Compound; Method; Remark; Result
In0.4375Ga0.5625As0.9375Sb0.0625/Al0.6875Ga0.3125As0.25Sb0.75 on InP(001); HSE06+SOC; -; "CBO (Al0.6875Ga0.3125As0.25Sb0.75 − In0.4375Ga0.5625As0.9375Sb0.0625) 0.963 eV; VBO (In0.4375Ga0.5625As0.9375Sb0.0625 − Al0.6875Ga0.3125As0.25Sb0.75) -0.282 eV; calculated band gap of In0.4375Ga0.5625As0.9375Sb0.0625 0.539 eV; calculated band gap of Al0.6875Ga0.3125As0.25Sb0.75 1.22 eV"
interface of Ga0.75In0.25As with Al0.625Ga0.375As0.8125Sb0.1875, (001) orientation, at the in-plane lattice constant of Ga0.75In0.25As; HSE06+SOC; -; "CBO (Al0.625Ga0.375As0.8125Sb0.1875 − Ga0.75In0.25As) 0.729 eV; VBO (Ga0.75In0.25As − Al0.625Ga0.375As0.8125Sb0.1875) 0.118 eV; calculated band gap of Ga0.75In0.25As 0.883 eV; calculated band gap of Al0.625Ga0.375As0.8125Sb0.1875 1.73 eV"
interface of In0.5Ga0.5As0.9375Sb0.0625 with AlSb0.875As0.125, (001) orientation, at the in-plane lattice constant of InP; HSE06+SOC; -; "CBO (AlSb0.875As0.125 − In0.5Ga0.5As0.9375Sb0.0625) 0.884 eV; VBO (In0.5Ga0.5As0.9375Sb0.0625 − AlSb0.875As0.125) -0.270 eV; calculated band gap of In0.5Ga0.5As0.9375Sb0.0625 0.562 eV; calculated band gap of AlSb0.875As0.125 1.18 eV"
ZnSe/MgS0.8125Te0.1875 on GaAs(110); HSE06+SOC; -; "CBO (MgS0.8125Te0.1875 − ZnSe) 0.593 eV; calculated band gap of ZnSe 2.32 eV; calculated band gap of MgS0.8125Te0.1875 3.17 eV"
β-Al0.25Ga1.75O3/β-AlIn0.5Ga0.5O3 on β-AlIn0.5Ga0.5O3(001); a dielectric-dependent hybrid+SOC; -; "CBO (β-AlIn0.5Ga0.5O3 − β-Al0.25Ga1.75O3) 0.0330 eV; calculated band gap of β-Al0.25Ga1.75O3 5.05 eV; calculated band gap of β-AlIn0.5Ga0.5O3 5.13 eV"
interface of Si0.53125Ge0.40625Sn0.0625 with Si, (001) orientation, at the in-plane lattice constant of Si; HSE06+SOC; -; "CBO (Si − Si0.53125Ge0.40625Sn0.0625) -0.127 eV; VBO (Si0.53125Ge0.40625Sn0.0625 − Si) 0.631 eV; calculated band gap of Si0.53125Ge0.40625Sn0.0625 0.619 eV; calculated band gap of Si 1.12 eV"
interface of PbTiO3 with SrSnO3, (001) orientation, at the in-plane lattice constant of GdScO3; a dielectric-dependent hybrid+SOC; this method failed a lab check: barrier for electrons; CBO (SrSnO3 − PbTiO3) 0.231 eV
interface of In0.75Ga0.25As0.8125Sb0.1875 with In0.25Al0.75As0.25Sb0.75, (001) orientation, at the in-plane lattice constant of InAs; HSE06+SOC; -; "CBO (In0.25Al0.75As0.25Sb0.75 − In0.75Ga0.25As0.8125Sb0.1875) 1.31 eV; VBO (In0.75Ga0.25As0.8125Sb0.1875 − In0.25Al0.75As0.25Sb0.75) -0.0183 eV; calculated band gap of In0.75Ga0.25As0.8125Sb0.1875 0.164 eV; calculated band gap of In0.25Al0.75As0.25Sb0.75 1.46 eV"
PbTi0.5Ge0.5O3/CaHf0.25Sn0.75O3 on LSAT(001); a dielectric-dependent hybrid+SOC; this method failed a lab check: barrier for electrons; CBO (CaHf0.25Sn0.75O3 − PbTi0.5Ge0.5O3) 1.09 eV
Al0.0625Ga0.9375As0.5625Sb0.4375/In0.5Ga0.5As on InP(001); HSE06+SOC; -; "CBO (In0.5Ga0.5As − Al0.0625Ga0.9375As0.5625Sb0.4375) -0.440 eV; VBO (Al0.0625Ga0.9375As0.5625Sb0.4375 − In0.5Ga0.5As) 0.328 eV; calculated band gap of Al0.0625Ga0.9375As0.5625Sb0.4375 0.764 eV; calculated band gap of In0.5Ga0.5As 0.652 eV"
β-Al0.75In0.25GaO3/β-AlGaO3 on β-AlGaO3(−201); a dielectric-dependent hybrid+SOC; -; "CBO (β-AlGaO3 − β-Al0.75In0.25GaO3) 0.382 eV; calculated band gap of β-Al0.75In0.25GaO3 5.64 eV; calculated band gap of β-AlGaO3 6.33 eV"
interface of In0.625Al0.1875Ga0.1875As with In0.5625Al0.4375As0.5P0.5, (001) orientation, at the in-plane lattice constant of InP; HSE06+SOC; -; "CBO (In0.5625Al0.4375As0.5P0.5 − In0.625Al0.1875Ga0.1875As) 0.521 eV; VBO (In0.625Al0.1875Ga0.1875As − In0.5625Al0.4375As0.5P0.5) 0.298 eV; calculated band gap of In0.625Al0.1875Ga0.1875As 0.856 eV; calculated band gap of In0.5625Al0.4375As0.5P0.5 1.67 eV"
In0.875Ga0.125As/In0.3125Al0.625Ga0.0625As0.5Sb0.5 on In0.375Al0.625As(001); HSE06+SOC; -; "CBO (In0.3125Al0.625Ga0.0625As0.5Sb0.5 − In0.875Ga0.125As) 1.10 eV; VBO (In0.875Ga0.125As − In0.3125Al0.625Ga0.0625As0.5Sb0.5) -0.177 eV; calculated band gap of In0.875Ga0.125As 0.376 eV; calculated band gap of In0.3125Al0.625Ga0.0625As0.5Sb0.5 1.29 eV"
In0.5Ga0.5As/In0.6875Al0.3125P on AlAs(001); HSE06+SOC; -; "CBO (In0.6875Al0.3125P − In0.5Ga0.5As) 0.648 eV; VBO (In0.5Ga0.5As − In0.6875Al0.3125P) 0.717 eV; calculated band gap of In0.5Ga0.5As 0.767 eV; calculated band gap of In0.6875Al0.3125P 2.13 eV"
interface of Ga0.6875In0.3125Sb with AlSb0.875As0.125, (001) orientation, at the in-plane lattice constant of In0.125Al0.875Sb; HSE06+SOC; -; "CBO (AlSb0.875As0.125 − Ga0.6875In0.3125Sb) 0.567 eV; VBO (Ga0.6875In0.3125Sb − AlSb0.875As0.125) 0.470 eV; calculated band gap of Ga0.6875In0.3125Sb 0.299 eV; calculated band gap of AlSb0.875As0.125 1.34 eV"
interface of Ga0.5In0.5As with AlP, (110) orientation, at the in-plane lattice constant of Al0.5Ga0.5As; HSE06+SOC; -; "CBO (AlP − Ga0.5In0.5As) 0.135 eV; VBO (Ga0.5In0.5As − AlP) 1.13 eV; calculated band gap of Ga0.5In0.5As 0.779 eV; calculated band gap of AlP 2.04 eV"